Computed values

Formula	Space group	Case	Theory	Remark	Result
Y4MnRe5Ni2Si8	I-42m, tetragonal	-	HSE06	doubtful: the cell isn't fully relaxed	formation energy -0.64 eV/atom
Ca4FeO5 (001) surface	I4/m, tetragonal	9.4 Å slab	r²SCAN	doubtful: the run may have ended in a false, metastable or unconverged electronic or spin state	work function 1.79 eV
A15 V3Pt	-	point defect Ga_Pt, substituted fraction x = 1/8	r²SCAN+rVV10	-	substitution energy 0.51 eV
Si4CGe3	Pmm2, orthorhombic	-	LDA	-	density of states within about 0.4 eV of the Fermi level 0.098 states/eV per atom
Ca2AgBiSe4	P2/m	neutral Ca vacancy (site 2 of 2), 32-atom cell, from the pure elements	MACE-MPA-0 (machine-learned potential)	-	formation energy 4.55 eV
Mg3Cd2Zn2O7	Cm, monoclinic	point defect Cu_Mg (site 3 of 3), substituted fraction x = 1/9	HISS	-	computed widest gap near the Fermi level 3.164 eV; computed gap between filled and empty levels 3.164 eV; net spin moment of the cell 1 μB; largest spin moment on one atom 0.809 μB
Y3Sc3RhPb2	P-62m, hexagonal	-	r²SCAN	-	density 6.636 g/cm³; mean distance to the nearest neighbour 2.991 Å; lattice constant a 7.890 Å; lattice constant c 4.266 Å; mean distance from Pb to its 9 nearest neighbours 3.187 Å
AlBiSe	-	point defect Te_Bi in a sheet, substituted fraction x = 1/12	HSE06	-	computed widest gap near the Fermi level 1.177 eV; computed gap between filled and empty levels 0.000 eV
NiHfAs2	Pnma	-	SevenNet-0 (machine-learned potential)	without LO-TO splitting	highest zone-center phonon frequency 231 cm-1
In4GaAs5 (100) surface	I-4m2, tetragonal	4.2 Å slab	LDA	doubtful: it includes the strain energy of another functional's geometry	surface energy 0.58 J/m2
CaSn2Bi2	Cmcm, orthorhombic	point defect V_Sn[0] (site 1 of 2), pure-element reservoirs, 30-atom supercell	PBEsol	-	formation energy 0.61 eV
Zr3TaTe8	R-3m	-	r²SCAN+SOC	doubtful: it includes the strain energy of another functional's geometry	formation energy -0.87 eV/atom
Ba2ScTiO6	Fm-3m, cubic	point defect V_Ba[0], supercell size: 30 atoms	r²SCAN	-	mean outward shift of the defect site's first shell of neighbours 0.037 Å; largest shift of a host atom 0.071 Å
ζ-Fe2N-type W2C	-	point defect Cr_W, substituted fraction x = 1/16	HSE06	-	substitution energy 1.21 eV
NaTaOCl4	-	neutral Na vacancy in a sheet, 28-atom cell	HSEsol	-	electron affinity 8.49 eV
MgZn5S3Te3	P3m1, trigonal	-	PBEsol	-	computed gap between filled and empty levels 0.116 eV